First-principles data

Mg2ScSbO6 [R-3] by r2SCAN → static permittivity εs in the screened Coulomb potential of a point charge 12.8
orthorhombic CoMoTeO6 [P21212] by r2SCAN+U+rVV10 → enthalpy of formation -1.55 eV atom⁻¹
Pb3Bi24HfTe12Se12S4 [Cm] by r2SCAN → density 7.65 g/cm^3, decomposition energy (negative if stable) 53 meV atom⁻¹, cohesive energy per atom 2.85 eV atom⁻¹, density of states at the Fermi energy 0.20 per eV per atom
monoclinic CaSn3F12 [P21] by HSE06 → calculated direct band gap 4.94 eV, calculated band gap with SOC 4.87 eV
arsenopyrite-type rhodium diantimonide by rev-vdW-DF2 → enthalpy of formation -0.42 eV atom⁻¹
tetragonal PtZn3 [I4/mmm], (110)-oriented surface by r2SCAN → surface energy 1.20 J/m²
hexagonal Ca5P3 [P63/mcm] by r2SCAN+rVV10 (remark: the magnetic order is undecided) → net spin moment 0.12 μ_B/atom
La2InH2 [I4/mmm] by r2SCAN+rVV10 → net spin moment 0.00 μ_B/atom
Sc2AlSi2 [P4/mbm] by r2SCAN → density 3.32 g/cm^3, decomposition energy (negative if stable) -25 meV atom⁻¹, cohesive energy per atom 4.94 eV atom⁻¹, density of states at the Fermi energy 0.31 per eV per atom
rhombohedral YScS3 [R3c], (11-20)-oriented surface by r2SCAN → surface energy 0.77 J/m²
trigonal CsSc6Sb2Te7 [P-31m] by r2SCAN+rVV10 → density 4.56 g/cm^3, decomposition energy (negative if stable) 76 meV atom⁻¹, cohesive energy per atom 4.38 eV atom⁻¹, density of states at the Fermi energy 0.26 per eV per atom
PaO(BO3) [P-1] by r2SCAN → enthalpy of formation -3.25 eV atom⁻¹
K11CuSi12O12N12 [P1] by r2SCAN+rVV10 → volume 13.3 Å³/atom
cubic YZr3N4 [Pm-3m] by LDA → enthalpy of formation -2.10 eV atom⁻¹
tetragonal Sr2Hf3Te2 [I4/mmm] by r2SCAN → enthalpy of formation -0.92 eV atom⁻¹
Ni5AlSe [P4/mmm], (001) surface, no spin by r2SCAN → electron work function 4.64 eV